Simulation summary

formula, method, remark, result
melt-quenched amorphous Hf0.54La0.46Ox, r2SCAN+rVV10, a learned potential made the glass, volumetric mass density 7.796 g/cm3; elastic modulus 109.434 GPa; mean coordination of the cations 6.533; mean bond distance 2.299 Å; formation energy -3.762 eV atom⁻¹
"melt-quenched amorphous Al-Si-Ta-O-N (cation ratio Al:Si:Ta = 46:40:14, N/(N+O) = 0.13)", a learned potential, -, volumetric mass density 3.493 g/cm3; atomic density (N) 75.336 atoms/nm³; average cation CN 4.288
melt-quenched amorphous B0.67Ca0.33Ox, r2SCAN+rVV10, a learned potential made the glass, density d 2.60 g/cm3
amorphous Sb51Ge12Se37, r2SCAN+rVV10, a learned potential made the glass, volumetric mass density 5.516 g/cm3; elastic modulus 27.322 GPa; mean coordination number (MCN) 2.857; mean bond distance 2.702 Å; formation energy -0.049 eV atom⁻¹
amorphous Hf56La44 oxynitride with 24% N, r2SCAN+rVV10, a learned potential made the glass, density d 8.00 g/cm3
melt-quenched amorphous Ti0.52Ga0.48Ox, r2SCAN+rVV10, a learned potential made the glass, density d 4.46 g/cm3
"melt-quenched amorphous Ge–Se–S (25 at.% Ge, 8 at.% Se and 67 at.% S)", r2SCAN+rVV10, a learned potential made the glass, density d 2.67 g/cm3
"melt-quenched amorphous Hf-Si-O-N (cation ratio Hf:Si = 59:41, N/(N+O) = 0.33)", r2SCAN+rVV10, a learned potential made the glass, density d 6.87 g/cm3
amorphous Ti65Al35 oxide, r2SCAN+rVV10, a learned potential made the glass, volumetric mass density 3.665 g/cm3; elastic modulus 138.442 GPa; mean coordination of the cations 5.251; mean bond distance 1.899 Å; formation energy -3.266 eV atom⁻¹
amorphous Sb29Ge10Se61, r2SCAN+rVV10, a learned potential made the glass, volumetric mass density 4.924 g/cm3; elastic modulus 18.603 GPa; mean coordination number (MCN) 2.617; mean bond distance 2.570 Å; formation energy -0.198 eV atom⁻¹
melt-quenched amorphous Al0.41Hf0.2Te0.39Ox, r2SCAN+rVV10, a learned potential made the glass, volumetric mass density 5.512 g/cm3; elastic modulus 88.045 GPa; mean coordination of the cations 4.682; mean bond distance 1.938 Å; formation energy -2.441 eV atom⁻¹
amorphous Co59Y25B16, r²SCAN, a learned potential made the glass, density d 6.63 g/cm3